First-principles data

| Formula | Symmetry | Case | Theory | Remark | Result |
|---|---|---|---|---|---|
| bare amorphous HfO2 | - | surface O atom (bonded to H and 2 Hf; donating an H bond to O; 0.2 Å above the adsorbate-free surface's top heavy atom) beside reacted H2O (split into OH (on Hf) and H (on O)), coverage 0.84 per nm² | r²SCAN+rVV10 | one small patch, and a learned potential made the glass; other products may be lower | bond length O-H 1.01 Å; shortest bond length O-Hf 2.12 Å; longest bond length O-Hf 2.13 Å; hydrogen-bond length from H to its acceptor (donated to O) 1.62 Å |
| zinc-blende GaAs | F-43m | Pt incorporated on the Ga sublattice, charge -2, spin 1/2, about Cs symmetry, nucleus: As with 1 Pt at 2.42 Å and 3 Ga at 2.43 to 2.44 Å, 2.42 Å from the atom with the most spin | PBEsol on HSE06 geometries | the isotropic part lacks core polarization; in a test radical the isotropic part was over 25% off the all-electron value | isotropic ⁷⁵As hyperfine coupling a 354 MHz; axial ⁷⁵As hyperfine coupling b (A∥ = a + 2b) 44.7 MHz |
| orthorhombic antipolar ZrO2 (space group No. 61, Pbca) containing lutetium on 6.25% of its cation sites and charge-balancing oxygen vacancies on 1.56% of its O sites | - | +2% biaxial strain relative to the polar phase's (111) plane, lowest-energy orientation for this phase, one Zr30Lu2O63 SQS cell | r²SCAN+rVV10 | not checked against measurements | shortest edge of the pseudocubic cell 5.093 Å; middle edge of the pseudocubic cell 5.149 Å; longest edge of the pseudocubic cell 5.303 Å |
| tetragonal polymorph of ZrO2 (P42/nmc) with 6.25% of its cation sites taken by Ba and 12.5% by Nb | - | cell and ions relaxed to zero stress, single Zr26Nb4Ba2O64 SQS cell | PBEsol | the same calculation in r2SCAN+rVV10 missed its lab check; the tetragonal cell is distorted, and is tetragonal only on average; the cell is held, and may deform if free | mean static permittivity (at fixed strain) 37.4; lowest principal static permittivity (at fixed strain) 21.5; middle principal static permittivity (at fixed strain) 39.5; highest principal static permittivity (at fixed strain) 51.2 |